Mn2Fe3Co2, (110) film, about 11 Å thick (on the ordered crystal's own axes), with Ni for the outermost Co / EV93 / work function Φ: 4.02 eV
tetragonal Zr2Pt2AlBi (I-42d, #122), (1 1 0) face, 6.7 Å film / optB88-vdW / work function Φ: 3.82 eV
tetragonal Sc3RhGa2 (P4/mmm, #123), (1 1 0) face, 9.3 Å film / optB88-vdW / work function Φ: 3.63 eV
monoclinic AuCuNi3Sn2 (Cm, #8), (0 1 0) face, 5.9 Å film / DFT-r2SCAN / work function Φ: 4.56 eV
Nb2Pd (I4/mcm), (100) surface, 6.3 Å film / BEEF-vdW / work function Φ: 4.23 eV
Mn3Ga2Al (Cmmm), (100) surface, 5.7 Å film / HISS / work function Φ: 4.36 eV
hexagonal Sc2InN (P6_3/mmc, #194), (10-10) face, 5.6 Å film / DFT-r2SCAN / work function Φ: 3.85 eV
cubic Rb2AcOsO6 (Fm-3m, #225), (1 1 0) face, 12.3 Å film / DFT-r2SCAN / work function Φ: 3.38 eV
monoclinic Fe7Ga3 (C2/m, #12), (1 0 0) face, 12.7 Å film / r²SCAN+rVV10 / work function Φ: 4.32 eV
Fe6Co (R-3), (11-20) surface, 15.7 Å film / DFT-PBEsol / work function Φ: 4.45 eV
hexagonal La2AuZnSi2 (P-6m2, #187), (11-20) face, 4.3 Å film / DFT-HSE06 / work function Φ: 3.25 eV
monoclinic Sc2InN3 (C2/c, #15), (0 1 0) face, 4.8 Å film / GAM / work function Φ: 4.13 eV
orthorhombic HfRhSi (Pnma, #62), (1 0 0) face, 12.9 Å film / DFT-PBEsol / work function Φ: 3.21 eV
trigonal YSc2S3 (P-3m1, #164), (11-20) face, 5.6 Å film / DFT-PBEsol / work function Φ: 2.81 eV
Ru2CoNi (P-6m2), (11-20) surface, 7.8 Å film / DFT-PBEsol / work function Φ: 4.57 eV
L12 AuCu3 (Pm-3m, #221), (3 1 1) face, 5.6 Å film / DFT-PBEsol / work function Φ: 4.81 eV